[DD-r2SCANH] monoclinic YAgSSe (P21): calculated Eg (direct) = 2.203 eV
[DFT-HSE06] Cd2Mg2S3Se (Pmm2): calculated Eg (direct) = 2.814 eV
[evGW@r2SCAN] Rb2RuO2Cl4 (I4/mmm), on the lattice of Cs2RuO2Cl4: calculated Eg (direct) = 5.409 eV
[DD-RSH-CAM] trigonal magnesium mercury zinc selenide (Mg2HgZn5Se8) (P3m1), -1.5% [11-20] uniaxial strain: calculated Eg (direct) = 1.982 eV
[B3PW91] monoclinic ordered GeS0.5Te0.5 (Cm), (100) plane strained biaxially by +1.5%, remaining dimensions unchanged: calculated Eg (direct) = 1.362 eV
[r2SCAN+SOC] rhombohedral Zn5S2SeTe2 (R3m): calculated Eg (direct) = 0.531 eV
[DFT-PBEsol] cubic barium titanium palladium oxide (Ba2TiPdO6) (Fm-3m), keeping the Ba2ZrPdO6 lattice: calculated Eg (direct) = 0.406 eV
[evGW@r2SCAN] tetragonal GaBP2 (P-4m2), -0.8% [100] uniaxial strain: calculated Eg (direct) = 1.665 eV